Mg at the Hf position in monoclinic HfO2 (P2_1/c) (M_tot = 1 μ_B at q = -1, M_tot = 0 μ_B at q = -2) was studied in r2SCAN (remark: one charge is never the lowest (negative U); the host also self-traps holes; from an extrapolated curve; such barriers missed their lab check, and real ones can be far lower), where its classical barrier to hole trapping by the defect in charge state -2, from configuration-coordinate curves equals 0.01 eV and its Eb (Marcus), hole capture, q = -2 equals 0.05 eV.